DFT results

Crystal	Symmetry	Theory	Result
Y2Co3Ge5	Ibam	DFT (r2SCAN)	largest local moment 0.93 μB; net magnetization 0.06 T; absolute value of the spin polarization at E$_F$ 9 %; energy of the lowest non-ferromagnetic order relative to the ferromagnetic state 6 meV per magnetic atom
BiSb3O9	P21/m	hybrid DFT (HSE06)	lattice thermal conductivity along the a axis at 300 K from the Boltzmann transport equation with HSE06 4.96 W m⁻¹ K⁻¹; b-axis lattice thermal conductivity at 300 K (HSE06, phonon BTE) 7.17 W m⁻¹ K⁻¹; component of the lattice thermal conductivity tensor along c at 300 K (DFT-HSE06, BTE) 4.96 W m⁻¹ K⁻¹; phonon mean-free-path at a normalised accumulated thermal conductivity of 0.5 at 300 K (Peierls–Boltzmann equation, HSE06) 33.0 nm; orientation-averaged phonon thermal conductivity at 300 K excluding phonon-isotope scattering (BTE with the HSE06 hybrid functional) 5.71 W m⁻¹ K⁻¹; τ$_{4ph}$⁻¹/τ$_{tot}$⁻¹ for heat-carrying phonons at T = 300 K (HSE06, Boltzmann equation) 6.4 %